DFT results

reaction cyclo[C(CF3)CHC(CF3)OSiHO]* → SiHOC(CF3)(CHC(CF3)(O))* on Ir(211); harmonic transition-state theory on optB88-vdW//rev-vdW-DF2 (remark: the same calculation in rev-vdW-DF2 missed its lab check on barriers); log10 of the forward rate coefficient in s⁻¹ at 200 °C 5.3; log10 of the forward rate coefficient in s⁻¹ at 300 °C 6.6; log10 of the forward rate coefficient in s⁻¹ at 400 °C 7.6; log₁₀ of the backward rate constant k_b (s⁻¹) at 300 °C 10.9
an extra Cu atom in amorphous HfO2, charge -1, mean over cells' lowest sites; r²SCAN (remark: a learned potential made the glass; charge or spin leaves the guest in some cells); Bader charge of Cu 0.02 e; net magnetic moment (spin) 0 Bohr magnetons
Hf(OiPr)4 adsorbed on Si(100)-(2×1), with one OH and one H on each dimer, and every OH on the same side of the row, 0.42 intact molecules per nm²; RPBE-D3//r2SCAN+rVV10 (remark: not checked against measurements; counts from the monomer, though the vapour can be largely dimers); electronic adsorption energy ΔE_ads, exothermic negative -1.16 eV
third intermediate in the aqueous cleavage of the B-N bond of B(NH2)(OH)-NHB(NH2)2 (a cluster model of boron nitride) by HF2⁻, 3 further explicit waters, etchant at 1 mol/L, associative path; at this point: adduct; ωB97M-V/SMD//B3LYP-D4; Wiberg index of the scissile B–N bond to the leaving group 0.58; IAO charge on the central B atom 0.90 e; IAO charge on the leaving N -0.73 e; new-bond B–F Wiberg index 0.69